{"compound": "Si3Ge:Mn (P-4m2, [Mn] = 7.5×10²⁰ cm⁻³, 2.08% of Si sites)", "system": "ordered alloy host, neutral dopants in a periodic supercell, site with 2 Si and 2 Ge neighbors, lattice fixed at undoped r2SCAN values, C2v site, without spin-orbit coupling", "method": "HSE06 on r2SCAN geometries", "remark": "not checked against measurements; another form is close in energy, and other methods may prefer it; its carriers are neither clearly free nor bound; the valence band edge is ill-defined", "mean energy of the minority-spin Mn d level in the conduction band (above the valence band edge) [eV]": 2.55, "bottom of the minority-spin Mn d level in the conduction band (above the valence band edge) [eV]": 1.85, "top of the minority-spin Mn d level in the conduction band (above the valence band edge) [eV]": 3.29, "filling of the minority-spin Mn d level in the conduction band [%]": 0.0, "share on Mn of the minority-spin Mn d level in the conduction band [%]": 36}